First-principles data

Ga2NP [P3m1], -3% biaxial strain in (0001), no Poisson relaxation; revTPSS; near-Fermi-level density of states (DOS, window half-width ≈ 0.2 eV) 0.089 states/eV per atom
WC-type NbN [P-6m2], +2% uniaxial strain along [0001], other dimensions held; WC; near-Fermi-level density of states (DOS, window half-width ≈ 0.2 eV) 0.105 states/eV per atom; E(ε) − E(0) 10.53 meV per atom; stress along the uniaxial loading direction (positive for tension) 15.50 GPa